Calculated properties

compound  system  theory  remark  initial-state σ(ΔEB) of Zn 1s across atoms [eV]  min. Zn 1s ΔEB (initial state, vs. mean) [eV]  highest Zn 1s binding energy shift from the atoms' average in the initial-state approximation [eV]
amorphous InGaZnO4  24 Zn atoms, defect-free, quenched sample 6  r2SCAN meta-GGA  not checked against measurements; a learned potential made the glass  0.30  -0.49  0.49